Calculated properties

a-SiC:H with 42 at.% H (modeled as Si40C44H60), reaction Si-Si + H2O → Si-OH + H-Si of one molecule with one Si-Si bond, at one 2.39 Å bond picked for a low transition state, with the attacked Si bonded to 2 C and 2 Si, and the leaving Si to 1 H, 2 C and 1 Si at angles of 98°, 116° and 116° to the bond | r2SCAN+rVV10 (remark: this method missed its lab check on reaction energies; the glass is a bond-switching model) | reaction energy (from the free gas and the empty glass, negative if favourable) -0.83 eV
bare NiAl(110), O atom (in C2H3O; bonded to C, and to Al of the surface; accepting an H bond from O) of reacted acetic acid (split into C2H3O (on Al and Ni) and OH (on Al and Ni)), coverage 1.08 per nm² | RPBE ΔSCF on r2SCAN+rVV10 geometries (remark: not checked against measurements; other products may be lower) | core-level O 1s binding-energy shift (relative to O bonded to C in gaseous AcOH, after adding the adsorbate-free surface's work function) -2.10 eV
sodium–gold neutral-atom pair in isolation, lowest electronic state found, head-on collision, by centre-of-mass energy | scalar-relativistic LDA (remark: not checked against measurements) | distance of closest approach (at 1 eV) 1.780 Å | distance of closest approach (at 3 eV) 1.686 Å | distance of closest approach (at 10 eV) 1.499 Å | distance of closest approach (at 30 eV) 1.275 Å | distance of closest approach (at 100 eV) 1.008 Å | distance of closest approach (at 300 eV) 0.769 Å
bare Cu(111), As atom (bonded to 3 Cl, and to Cu of the surface) of intact adsorbed AsCl3, coverage 1.14 per nm² | r2SCAN ΔSCF on r2SCAN+rVV10 geometries (remark: not checked against measurements; at best metastable, as a reacted form is lower) | core-level As 3d5/2 binding-energy shift (relative to As bonded to 3 Cl in gaseous AsCl3, after adding the adsorbate-free surface's work function) -3.49 eV | initial-state part of the As 3d5/2 shift (relative to As bonded to 3 Cl in gaseous AsCl3, after adding the adsorbate-free surface's work function) 0.11 eV | final-state (screening) part of the As 3d5/2 shift (relative to As bonded to 3 Cl in gaseous AsCl3, after adding the adsorbate-free surface's work function) -3.60 eV
hydroxylated ZrO2(-111) in the monoclinic phase, with 4.5 bridging OH/nm², reaction O-H* + MoCp2H2 → O-MoH(C5H5)2* + H2 (MoCp2H2 = bis(cyclopentadienyl)dihydridomolybdenum), 1.33 nm² cell, gas at 10 Pa | transition-state theory on HSE06-D3(BJ)//r2SCAN+rVV10 (remark: r2SCAN+rVV10 missed its lab check on sticking probabilities; includes a rearrangement of the surface; with estimated vibrations) | log10 of the net rate per site in s⁻¹, ignoring competing reactions (150 °C) -12.6 | log10 of the net rate per site in s⁻¹, ignoring competing reactions (250 °C) -10.1 | log10 of the net rate per site in s⁻¹, ignoring competing reactions (350 °C) -8.6 | log10 of the net rate per site in s⁻¹, ignoring competing reactions (450 °C) -7.5
amorphous Al2O3 surface bearing 7.2 OH groups per nm², reaction C8H17S* + H* → OctSH at a full inhibitor layer of 1-octanethiol (bound by OctSH + OH* → C8H17S* + H2O; 4.5 per nm²), 1.11 nm² cell | rev-vdW-DF2//r2SCAN+rVV10 (remark: r2SCAN+rVV10 missed its lab check on layers' densities and losses; one patch of a glass that a learned potential made; the saddle may be that of another motion; the slab has a lower form) | activation barrier 1.18 eV
reaction Ga2(NiPr2)2H4(cr) = Ga2(NiPr2)2H4(g), molecular crystal, space group C2/c, 2 formula units per primitive cell, hypothetical packing copied from the Al analogue | r2SCAN-D4//rev-vdW-DF2 (remark: the same calculation in rev-vdW-DF2 missed its lab check on differences between like compounds) | static sublimation energy (no vibrations) 107.3 kJ/mol | sublimation enthalpy at 298 K 104.1 kJ/mol | D4 dispersion part of the static sublimation energy 71.4 kJ/mol
the aqueous cleavage of the Ti-O bond of Ti(OH)2F-OTi(OH)3 (a cluster model of TiO2) by H3PO4, 3 further explicit waters, etchant at 1 mol/L, a path on which the metal first binds the new group | PBE0-D3(BJ)/SMD//B3LYP-D4 (remark: this method missed its lab check; the change with temperature is unreliable; rough, as its top isn't a saddle; the metal has fewer neighbors than in many solids, so may react far more easily than its film; the metal may hold too few waters; ωB97M-V's barriers on metals are below measured ones; forms with a further bridge, which can be much lower, were left out) | log10 of the Eyring rate per bond in s⁻¹ (80 °C, 1 mol/L of etchant) 5.8 | log10 of the Eyring rate per bond in s⁻¹ (160 °C, 1 mol/L of etchant) 7.1
methylated a-SiO2 representing SiOCH, with surface densities of 2.8 nm⁻² for Si-CH3 and 1.4 nm⁻² for OH, reaction O-H* + APTES → O-Si(OEt)2(C3H8N)* + EtOH (APTES = (3-aminopropyl)triethoxysilane), 1.45 nm² cell, gas at 10 Pa | transition-state theory on HSE06-D3(BJ)//r2SCAN+rVV10 (remark: r2SCAN+rVV10 missed its lab check on sticking probabilities; one patch of a glass that a learned potential made; the slab may have a lower form) | log10 of the net rate per site in s⁻¹, ignoring competing reactions (150 °C) -4.2 | log10 of the net rate per site in s⁻¹, ignoring competing reactions (250 °C) -4.2 | log10 of the net rate per site in s⁻¹, ignoring competing reactions (350 °C) -4.4 | log10 of the net rate per site in s⁻¹, ignoring competing reactions (450 °C) -4.6
V_O + 2 F near the a-Al2O3/a-In3GaZn2O8 interface, 6.7 Å into the amorphous In3GaZn2O8 from interface 2 | r2SCAN (remark: one site in one model; the defect moves or rebonds away from this site; a lower structure may be missing; not checked against measurements) | passivation reaction energy (negative if exothermic) exchanging atoms with F2 molecules (Fermi level at mid-gap of amorphous In3GaZn2O8) -4.53 eV | passivation reaction energy (negative if exothermic) from 2 HF, releasing H2 (Fermi level at mid-gap of amorphous In3GaZn2O8) 1.10 eV
a single W adatom on Mo(110) | PBEsol (remark: the same calculation in r2SCAN+rVV10 missed its lab check on metal adatoms) | adsorption energy from the free atom (negative if bound) -7.308 eV
substrate-free ultrathin film of anatase-type TiO2 (parent space group I41/amd, (100) orientation, 6 cation layers), bare | r2SCAN+rVV10 (remark: not checked against measurements) | mean bond length in cation layer 1 (counted from the surface, mean of both faces) 1.881 Å | mean bond length in cation layer 2 (counted from the surface, mean of both faces) 1.948 Å | mean bond length in cation layer 3 (counted from the surface, mean of both faces) 1.940 Å
dissociation of adsorbed CF2O into adsorbed CFO and F on Rh(111) | r2SCAN+rVV10//rev-vdW-DF2 (remark: the same calculation in rev-vdW-DF2 missed its lab check; no saddle was found on the path; the slab's lower magnetic state isn't used) | energy of the proposed path's top above the adsorbed reactant 0.13 eV | energy of the proposed path's top relative to the gas-phase reactant -0.75 eV
Ga in Cmcm, No. 63, r2SCAN structure, axes a < c < b | r2SCAN + spin-orbit coupling (remark: the lattice has imaginary phonons at 295 K in one or more functionals) | ballistic conductance per area (across the (001) plane) 1.22 ×10¹⁵ S/m² | ballistic conductance per area (across the (100) plane) 0.898 ×10¹⁵ S/m² | ballistic conductance per area (across the (010) plane) 0.972 ×10¹⁵ S/m² | ballistic conductance per area (across the (110) plane) 0.915 ×10¹⁵ S/m² | ballistic conductance per area (across the (101) plane) 1.09 ×10¹⁵ S/m² | ballistic conductance per area (across the (011) plane) 1.15 ×10¹⁵ S/m²
Si in Fd-3m, No. 227, (110)-oriented surface, 19.2 Å slab, with a stepped cut in a cell of 7.69 × 10.88 Å, on one of the slab's two faces, for the Si atom 1.34 Å below the outermost atom | r2SCAN | Bader charge (the lowest of its 3 distinct values) -0.05 e | Bader charge (the 2nd lowest of its 3 distinct values) 0.00 e | Bader charge (the highest of its 3 distinct values) 0.03 e | shortest Si-Si distance (the lower of its 2 distinct values) 2.338 Å | shortest Si-Si distance (the higher of its 2 distinct values) 2.379 Å
the reaction SiCl* → Cl* + Si* on Si-terminated PtSi(011) (axes b < a < c) | harmonic transition-state theory on rev-vdW-DF2 (remark: this method missed its lab check on barriers) | log10 of the forward rate constant in s⁻¹ (200 °C) 8.9 | log10 of the forward rate constant in s⁻¹ (300 °C) 9.5 | log10 of the forward rate constant in s⁻¹ (400 °C) 10.0 | log10 of the backward rate constant in s⁻¹ (300 °C, per site at unit coverages) 7.1